Simulation summary

According to r2SCAN, the point defect P_S (site 2 of 3) in MgHf4S8 (space group C2/m) (1 in 16) has a lattice constant a of 12.49 Å, a lattice constant b of 7.235 Å, a lattice constant c of 8.731 Å, a mean distance from the doped site to its 3 nearest neighbours of 2.499 Å and a change in volume per atom of 0.649 %. At the r2SCAN level, Zr6FeBi2 (space group P31m) shows a lattice constant a of 7.926 Å and a lattice constant c of 3.653 Å. According to r2SCAN, Au substituting for Pt in L12 Pt3Sn (space group Pm-3m) (3.7% Au) has a lattice constant a of 4.032 Å, a mean distance from the doped site to its 12 nearest neighbours of 2.873 Å and a change in volume per atom of 0.478 %. According to r2SCAN, ordered Sn0.5Ge0.125Si0.375 (space group Amm2) has a lattice constant a of 4.279 Å, a lattice constant b of 8.497 Å and a lattice constant c of 12.10 Å.